dolomite-type MgCdC2O6 [R-3] | MACE-MPA-0 (machine-learned potential) | single-crystal elastic constant C44 37.20 GPa | isotropic Poisson ratio (VRH) 0.302 | longitudinal sound velocity v_l (polycrystalline) 6.395 km s⁻¹ | isotropic aggregate V_S 3.408 km s⁻¹ | elastic Debye temperature θ_D 513.8 K
tetragonal CaMgZnSi₂ [I4̄m2, No. 119], at the lattice parameters of CaAgZnSi₂ | MACE-MPA-0 (machine-learned potential) | single-crystal elastic constant C44 31.03 GPa | isotropic Poisson ratio (VRH) 0.289 | longitudinal sound velocity v_l (polycrystalline) 6.004 km s⁻¹ | isotropic aggregate V_S 3.270 km s⁻¹ | elastic Debye temperature θ_D 408.9 K